Within r2SCAN meta-GGA, AcNi₄Ge (space group P6̄m2) is found to have a total magnetic moment per atom of 0.00 Bohr magnetons per atom.
TlAgTe (space group Pnma) was studied in HSE06 hybrid DFT, where its calculated band-gap energy equals 1.11 eV.
Within HSE06 hybrid DFT, BeB₂Se₄ (space group P4₂/m) is found to have a calculated direct gap E_g^dir of 3.11 eV.
Within r2SCAN+rVV10, Li₂MgH₄ (space group Imma) is found to have an average volume per atom of 9.7 Å^3/atom.
Within HSE06 hybrid DFT, CrSeCl (space group Pmma) is found to have a calculated direct gap E_g^dir of 0.71 eV.
Within r2SCAN meta-GGA, Ca₂ZnP₂ (space group Pmmn) is found to have a high-frequency relative permittivity used in polaron modelling of 8.78 and a static dielectric constant ε_0 in the Fröhlich polaron model of 22.8.
Within r2SCAN+rVV10, Ba4Sn3 (space group I-43d) is found to have a calculated band-gap energy of 0.00 eV.
BaSn₅ (space group P6/mmm) was studied in r2SCAN meta-GGA, where its theoretical density equals 6.65 g/cm³, its energy above the convex hull of competing phases equals 69 meV/atom, its E_coh per atom equals 3.34 eV per atom and its total density of states (TDOS) at E_F equals 0.48 per eV per atom.
Within r2SCAN meta-GGA, Th₂AsS (space group P6₃/mmc) is found to have a total magnetic moment per atom of 0.00 Bohr magnetons per atom.
spinel MgSc₂Se₄ (temperature: 300, grain: 50) was studied in Boltzmann equation in PET-MAD, on a structure that the potential relaxed and DFT didn't, where its average κ_L at 300 K (MLIP, BTE) equals 7.34 W m⁻¹ K⁻¹, its BTE-calculated κ_latt in the direction of easiest heat flow at 300 K (ML interatomic potential) equals 7.34 W m⁻¹ K⁻¹, its lattice thermal conductivity along the least conductive direction at 300 K (BTE, machine-learned potential) equals 7.34 W m⁻¹ K⁻¹, its highest-to-lowest directional ratio of lattice thermal conductivity κ_l at 300 K obtained by solving the BTE with a machine learning potential (MLP) equals 1.00, its average lattice thermal conductivity without isotope scattering at 300 K from the Boltzmann transport equation with a machine-learned interatomic potential equals 7.55 W m⁻¹ K⁻¹ and its average fractional linewidth Γ/ω at T = 300 K from the phonon BTE with an ML potential equals 1.0 %.
Ca₃BN₃ (space group P4/mmm) was studied in r2SCAN meta-GGA, where its m_e* equals 0.42 m₀.
Sr2PbO4-type Cd₂SnO₄ was studied in HSE06 hybrid DFT, where its calculated band-gap energy equals 2.09 eV.